First-principles data

an isolated pair of neutral N and Lu atoms, lowest electronic state found, head-on collision, by centre-of-mass energy | scalar-relativistic Hartree-Fock (remark: not checked against measurements) | distance of closest approach (at 1000 eV): 0.4537 Å | distance of closest approach (at 3000 eV): 0.3052 Å
TaC (Fm-3m), randomly placed Si atoms on Ta sites, 12.0 per 100 lattice sites, or 24% of the Ta sites | PBEsol | root-mean-square displacement of the atoms from their lattice sites: 0.11 Å | largest principal strain against the perfect crystal at equal volume (in any cell, uncertain by up to 2 points): 0.3 %
CH3CNCH3* → CH3NCCH2* + H* on Al/Ni-terminated NiAl(110) | optB88-vdW//rev-vdW-DF2 (remark: not checked against measurements) | reaction energy (each species adsorbed separately): 0.25 eV
gaseous [NbF5]2, name: niobium pentafluoride dimer | ωB97M-V//ωB97X-D3(BJ) | Nb 4d share of the extra electron's orbital in the relaxed anion: 72 % | F 2p share of the extra electron's orbital in the relaxed anion: 19 % | share of the extra electron's orbital in the relaxed anion that lies outside the free atoms' occupied shells: 9 % | root-mean-square radius of the extra electron's orbital in the relaxed anion: 1.3 Å